First-principles data

Ca2PdAu [P21/m], (010) surface, 8.9 Å film
functional: MS0
work function: 2.99 eV

L12 Pt$_{3}$Sn(311) surface, 4.8 Å thin film
functional: GGA-PBEsol
work function: 5.01 eV

SrCu2In5 [C2/m], (001) surface, 8.1 Å film
functional: HSE12
work function: 4.14 eV

NiCuAl(010) surface [Cmcm, #63], 5.9 Å thin film
functional: r²SCAN
work function: 4.64 eV

Pd$_{4}$Au$_{5}$(010) surface [Immm, #71], 8.5 Å thin film
functional: mTASK
work function: 4.22 eV

Mn$_{3}$Ga, slab model of the (10-10) surface, around 9 angstroms thick, outermost gallium swapped out for zinc
functional: HSE
remark: doubtful: the cells may be in different spin or electronic states, so their differences needn't come from the stated change
work function: 4.52 eV

VPdAu(110) surface [I4mm, #107], 3.9 Å thin film
functional: PBEsol+SOC
work function: 4.79 eV

CuAu$_{2}$Te$_{4}$(110) surface [C2/m, #12], 7.9 Å thin film
functional: GGA-PBEsol
work function: 4.91 eV